First-principles data

formula	space group	case	method	remark	result
AgLaSrS2Te	Cmcm	neutral S self-interstitial (S_i), supercell of 36 atoms	DFT-HSE06	-	maximum host-atom displacement Δr_max 1.422 Å
Cd3Zn3SSe5	P3m1	neutral Se vacancy (site 2 of 5), 36-atom cell	DFT-r2SCAN	-	calculated energy separation between the highest filled and lowest empty states 1.126 eV
MoSc6As2(10-10) surface	P-62m	12.6 Å thick film	WC	-	workfunction 2.34 eV
TiZrGe	I4/mmm	W substitutional on Ti (W_Ti), site fraction 1/10	r²SCAN+SOC	doubtful: it includes the strain energy of another functional's geometry	ΔE_sub 0.40 eV